Simulation summary

We ran r²SCAN-D4//ωB97X-D3(BJ) on gas-phase negative ion formation via e⁻ + WSCl<sub>2</sub> → WSCl + Cl⁻ (remark: not checked against measurements; a ground state's spin is unsure) and found that its thermochemical threshold at 0 K is 1.06 eV.
When the gas-phase dissociative ionization e⁻ + InMe(Me-amd) → In(Me-amd) + CH3⁺ + 2 e⁻ (Me-amd: N,N'-dimethylacetamidinato) is calculated with r²SCAN-D4//ωB97X-D3(BJ) (remark: not checked against measurements), the thermochemical threshold at 0 K is 11.02 eV.
We ran r2SCAN on a Ga atom (with a share of the trapped electrons; neighbours O at 1.90, 1.98, 2.03 and 2.18 Å; nearest metal Ga at 2.53 Å; 1.55 Å from the defect) at an O vacancy holding one H (charge -1; as H on metal; the missing O was bonded to 3 Ga; nearest metals Ga at 1.4 Å, Ga at 1.6 Å, Ga at 2.2 Å, Ga at 3.4 Å and Zn at 3.4 Å) in a-Ga-Zn-O (cation ratio Ga:Zn = 2:1) (remark: such values missed their lab check; a learned potential made the glass; metals trap two of the electrons, and in HSE06 such forms are almost never as stable as charge +1) and found that its ⁷¹Ga QCC (C_Q) is -17.8 MHz and its η (EFG) is 0.49.
We ran r²SCAN + Boltzmann transport on Si-terminated C54 TiSi2(010) with one adsorbed H atom per cell (cut with its top layer 0.72 Å above the next (Ti) layer, 163 Å² surface cell, with a the shortest axis and c the longest) (remark: this method missed its lab check on pure metals; the bare face reconstructs in this cell) and found that its complement of the specularity parameter, 1 - p (0 for specular scattering) is 0.539, its resistivity size-effect coefficient per surface, Δρ × t, thick-film limit, average over current directions is 10.43 μΩ cm nm, its dρ/d(1/t) per surface in the thick-film limit, J ∥ [100] is 7.37 μΩ cm nm, its dρ/d(1/t) per surface in the thick-film limit, J ∥ [001] is 13.58 μΩ cm nm, its σ<sub>d</sub> (diffuse scattering, per defect) is 17.4 Å² and its defect contribution to resistivity times film thickness, relative to the clean surface and normalized to 1 defect/nm² is 3.37 μΩ cm nm.
We ran r²SCAN+rVV10 on a top Al atom (originally bonded to 3 F and 3 O) carrying 2 hfac (the surface has 2 F fewer) on fluorinated α-Al2O3(0001), with 10.2 F per nm² (in a rebuilt form of the surface, 1.37 nm² cell) (remark: a state may be metastable; the starting site has a lower form; the surface has many rebuilt forms, and lower ones may exist) and found that its Bader partial charge on the aluminum atom is 2.60 e, its net Bader charge of all ligands is -1.77 e, its outward displacement Δz of the aluminum atom is -0.11 angstrom, its shortest bond length between the Al atom and the surface is 1.82 angstrom and its number of bonds still linking the Al atom to the surface is 3.
We ran r²SCAN+rVV10 on the reaction O-[C4H12NSi]* + MoCl5 → O-MoCl4* + [C4H12NSi]Cl at a full inhibitor layer of bis(dimethylamino)dimethylsilane (bound by SiMe2(NMe2)2 + H* → SiC4H12N* + C2H7N; 2.0 per nm²) on beta-Si<sub>3</sub>N<sub>4</sub> (0001) with 6.0 OH and 6.0 NH groups per nm² (lateral cell area: 1.50 nm²) (remark: an unconfirmed saddle; the slab has a lower form) and found that its Bader charge of the reacting Cl atom at the transition state is -0.63 e.
When wz-AlN:Mg,Zr with 16.7% Mg and 16.7% Zr as percentages of all cation sites (zero stress, one Al<sub>32</sub>Mg<sub>8</sub>Zr<sub>8</sub>N<sub>48</sub> SQS supercell, coherent switching path through the planar layered-hexagonal structure) is calculated with HSE06 on r²SCAN+rVV10 geometries, the calculated bandgap energy (at the transition state) is 2.0 eV.
We ran LAK on r²SCAN geometries on an O atom (bonded to 2 Ga and 1 Zn at 1.87 to 1.96 Å) in amorphous Ga-Zn oxide (Ga:Zn = 1:1) (defect-free, quenched sample 2) (remark: such values missed their lab check; a learned potential made the glass) and found that its C_Q (e²qQ/h) of ¹⁷O is 4.47 MHz.
When the reaction [C4H10O3P]* + Ru(tmm)(CO)3 → [C4H10O3P]Ru(tmm)(CO)2* + CO (Ru(tmm)(CO)3 = tricarbonyl(trimethylenemethane)ruthenium) at a full inhibitor layer of butylphosphonic acid (bound by BuPO3H2 + OH* → PC4H10O3* + H2O; 3.4 per nm²) on amorphous SiO<sub>2</sub> surface bearing 4.1 OH groups per nm² (in-plane cell area 1.45 nm², pressure of the gas 10 Pa) is calculated with transition-state theory on optB88-vdW//r²SCAN+rVV10 (remark: not checked against measurements; one patch of a glass that a learned potential made; the slab has a lower form; with estimated vibrations), the k<sub>B</sub> T² d ln k<sub>des</sub>/dT for the gaseous product at 250 °C is 0.41 eV and the log10 k in s⁻¹ for the product desorption step at 250 °C is 11.2.
We ran ωB97M-V/SMD//B3LYP-D4 on the second intermediate in the aqueous cleavage of the Si-H bond of SiF3-H by HF2⁻ (3 further explicit waters, etchant at 1 mol/L, associative path; at this point: adduct) and found that its Si-H WBO (bond to leaving group) is 0.77, its IAO charge on the central Si atom is 1.76 e and its intrinsic atomic orbital (IAO) charge of the departing hydrogen is -0.33 e.
We ran r2SCAN on an O atom (bonded to 2 In and 1 Ga; 2.89 Å from the defect) at interstitial H (charge -1; as H on metal; nearest metals In at 1.7 Å, In at 2.0 Å, Ga at 3.2 Å, Ga at 3.5 Å and In at 3.5 Å) in a-In-Ga-O (cation ratio In:Ga = 1:1) (remark: not checked against measurements; a learned potential made the glass; usually not the lowest form at this charge; includes a lasting rearrangement of the glass; without the cell's charged background, about 0.2 eV higher per unit of positive charge; with the core hole its sign may differ) and found that its initial-state O 1s core-level binding energy shift relative to the O average in the defect-free film is -0.32 eV and its change in the atom's initial-state O 1s binding energy on introducing the defect is 0.10 eV.
We ran ωB97M-V/C-PCM//B3LYP-D4 on the wet-etch step in which aqueous HF cleaves the Ge-Ge bond of the Ge(GeH<sub>3</sub>)(SiH<sub>3</sub>)(OH)-GeH<sub>3</sub> cluster representing SiGe (extra explicit H2O: 3, etchant: 1 mol/L, pathway: direct, no adduct) (remark: this method missed its lab check) and found that its reactant-complex free energy at 25 °C, referenced to the free reactants is 23.7 kJ mol⁻¹, its transition-state free energy relative to infinitely separated reactants at 25 °C (Ge–F bond forms as Ge–Ge bond breaks, with 2 H transfers) is 141.3 kJ mol⁻¹ and its ΔG<sub>PC</sub> relative to isolated reactants (T = 25 °C) is 13.5 kJ mol⁻¹.